First-principles data

When AgAlCuPt (Pmmm) is calculated with optB88-vdW, the theoretical band gap is 0.00 eV.

When CuIrMo6 (P4/mmm) is calculated with DFT (PBEsol), the theoretical band gap is 0.00 eV.

We ran HISS on Ga2SrTbZn2 (P-3m1) and found that its theoretical band gap is 0.00 eV.

When HfMgN2 (R-3m) (-1% uniaxial strain along [0001]) is calculated with r2SCAN meta-GGA, the theoretical band gap is 1.66 eV.

When BHg2KS2Se2 (Pmn21) (on the lattice of AgHg2BSe2S2) is calculated with WC, the theoretical band gap is 0.67 eV.

We ran OFR2 on AlCu2Ni2 (I4/mmm) (+2% biaxial strain in the (001) plane, other dimensions held) and found that its theoretical band gap is 0.00 eV.

When ordered Hg0.5Cd0.5Se (R3m) (on the lattice of HgZnSe2) is calculated with HSE06 hybrid DFT, the theoretical band gap is 0.64 eV.

We ran GW (G0W0@HSE06) on PbCl4 (C2/c) and found that its theoretical band gap is 4.39 eV.

When Al4In2N5P (P3m1) (on the lattice of Ga2Al4N5P) is calculated with HSE06 hybrid DFT, the theoretical band gap is 0.00 eV.

We ran HISS on O6ScY3 (R-3) (+2% uniaxial strain along [11-20], other dimensions held) and found that its theoretical band gap is 6.92 eV.

When CaNaP (P-62m) is calculated with optB88-vdW, the theoretical band gap is 1.40 eV.

We ran HSE06 hybrid DFT on F6K3Zn (P-1) (+1.5% biaxial strain in the (001) plane) (remark: doubtful: a missing or small moment may come from starting with too little spin, or none) and found that its theoretical band gap is 0.00 eV.